Simulation summary

According to DFT-LDA, Ga1 Ir7 in Fm-3m, no. 225 has a density of states within about 0.4 eV of the Fermi level of 0.822 states/eV per atom.
At the HSE03 level, nitrogen replacing phosphorus (6-fold site) in monoclinic WP2 (1-in-24 replacement) shows a density of states within about 0.4 eV of the Fermi level of 0.244 states/eV per atom.
According to r2SCAN+D3(BJ)-ATM+SOC, a neutral Mg vacancy in SrMg2Pd in Cmcm (32-atom cell) has a density of states within about 0.4 eV of the Fermi level of 0.520 states/eV per atom.
According to r2SCAN+D3(BJ), sodium replacing titanium in ordered Zr0.5Ti0.5Te2 in P2/m, no. 10 (1-in-4 replacement) has a density of states within about 0.4 eV of the Fermi level of 0.381 states/eV per atom.
At the HSE level, arsenic replacing silicon in Ga2 La1 Si2 in P-3m1, no. 164 (1-in-18 replacement) shows a density of states within about 0.4 eV of the Fermi level of 0.311 states/eV per atom.
At the rev-vdW-DF2 level, Pd substituting for Ag in hcp Ag in P63/mmc (1 in 36) shows a density of states within about 0.4 eV of the Fermi level of 0.298 states/eV per atom.
According to GGA-PBEsol, EuCr2As2 in Immm has a density of states within about 0.4 eV of the Fermi level of 1.500 states/eV per atom and a largest spin moment on one atom of 6.759 μB.
At the vdW-DF2 level, F7 K1 Ti2 in Cmmm, no. 65 shows a density of states within about 0.4 eV of the Fermi level of 0.379 states/eV per atom, a spin polarisation near the Fermi level of 97.41 % and a largest spin moment on one atom of 0.900 μB.
At the HISS level, a neutral zirconium-on-tellurium antisite (site 4 of 7) in ordered Hf0.25Zr0.75S0.25Te1.75 in P3m1, no. 156 (48 atoms/cell) shows a density of states within about 0.4 eV of the Fermi level of 0.232 states/eV per atom.
At the r2SCAN+SOC level, a neutral missing hafnium atom in C3 Hf1 Nb1 V1 in P3m1, no. 156 (24 atoms/cell) shows a density of states within about 0.4 eV of the Fermi level of 0.339 states/eV per atom.
At the HSE level, In1 La2 Rh2 in P4/mbm, no. 127 shows a density of states within about 0.4 eV of the Fermi level of 0.492 states/eV per atom.
At the r2SCAN+SOC level, a neutral missing scandium atom (next to 11 Sc and 1 Ta) in Sc8 Ta1 in I4/mmm, no. 139 (27 atoms/cell) shows a density of states within about 0.4 eV of the Fermi level of 1.407 states/eV per atom.
According to r2SCAN+rVV10, Ca4Au3Sb in I4/mmm (remark: doubtful) has a density of states within about 0.4 eV of the Fermi level of 0.425 states/eV per atom.
According to HISS, carbon replacing boron in B2 Rh5 Sc2 Ti1 in P4/mbm, no. 127 (1-in-8 replacement) has a density of states within about 0.4 eV of the Fermi level of 0.190 states/eV per atom.
At the r²SCAN level, zirconium replacing tantalum in Al4 Sc1 Ta2 in I4/mmm, no. 139 (1-in-8 replacement) shows a density of states within about 0.4 eV of the Fermi level of 0.465 states/eV per atom.
According to HSE, a neutral missing nickel atom in Ag1 Ni2 Pd1 Sc4 in R-3m, no. 166 (32 atoms/cell) has a density of states within about 0.4 eV of the Fermi level of 0.540 states/eV per atom.
At the r²SCAN level, gallium replacing tin in In3 Sn1 in P4/mmm, no. 123 (1-in-8 replacement) (remark: doubtful) shows a density of states within about 0.4 eV of the Fermi level of 0.440 states/eV per atom.
According to DFT-LDA, germanium replacing silicon in Al1 La2 Si1 in Pmc21, no. 26 (1-in-8 replacement) has a density of states within about 0.4 eV of the Fermi level of 0.907 states/eV per atom.
At the GGA-PBEsol level, platinum replacing cobalt (site 5 of 7) in Co7 Cu4 Ni1 in P3m1, no. 156 (14.3% Pt doping) shows a density of states within about 0.4 eV of the Fermi level of 0.869 states/eV per atom, a spin polarisation near the Fermi level of -49.17 %, a net spin moment of the cell of 10.4 μB and a largest spin moment on one atom of 1.768 μB.
According to GGA-PBEsol, hafnium replacing niobium in ordered Ta0.5Nb0.5 in Fd-3m, no. 227 (1-in-16 replacement) has a density of states within about 0.4 eV of the Fermi level of 1.380 states/eV per atom.
According to optB88-vdW, La2Pd3ZnGe4 in C222 has a density of states within about 0.4 eV of the Fermi level of 0.415 states/eV per atom.
According to r2SCAN+D3(BJ), sulfur replacing selenium (6-fold site) in As8 Se3 in R-3m, no. 166 (1-in-12 replacement) has a density of states within about 0.4 eV of the Fermi level of 0.102 states/eV per atom.
According to DFT-LDA, molybdenum replacing palladium in L12 PdCu3 in Pm-3m, no. 221 (12.5% Mo doping) has a density of states within about 0.4 eV of the Fermi level of 0.506 states/eV per atom.
At the r²SCAN level, B substituting for C (next to 3 Ti and 3 Zr) in Zr2Ti2VC5 in R-3m (1 in 20) shows a density of states within about 0.4 eV of the Fermi level of 0.252 states/eV per atom.